Simulation summary

[DFT (r2SCAN)] Zr₃MoN₄ (P6̄m2, No. 187): enthalpy of formation = -1.41 eV per atom
[DFT (PBEsol)] HfSnO₄ (Cmmm, No. 65): enthalpy of formation = -2.68 eV per atom
[DFT (PBEsol)] ScLiGe (P63mc): enthalpy of formation = -0.68 eV per atom
[DFT (r2SCAN)] Nb3Sb (Pm-3n): enthalpy of formation = -0.36 eV per atom
[DFT (r2SCAN)] Ga₂ScYN₄ (P4mm, No. 99): enthalpy of formation = -1.07 eV per atom
[DFT (PBEsol)] AuCaSb (F4̄3m, No. 216): enthalpy of formation = -0.83 eV per atom
[DFT (PBE)] BV2 (P-3m1): enthalpy of formation = -0.18 eV per atom
[PET-OMat-S (machine-learned potential)] Heusler SnAg₂Li: enthalpy of formation = -0.24 eV per atom
[PBE+SOC] NbZrC₂ (P4/nmm, No. 129), 2/2 superlattice (remark: doubtful: it includes the strain energy of another functional's geometry): enthalpy of formation = -0.75 eV per atom
[r²SCAN+SOC] TaNbN2 (P4/mmm): enthalpy of formation = -1.03 eV per atom
[SevenNet-l3i5 (machine-learned potential)] P-AlTi₃C: enthalpy of formation = -0.67 eV per atom
[PET-OMat-S (machine-learned potential)] Ga₂RuNb (I4̄m2, No. 119): enthalpy of formation = -0.19 eV per atom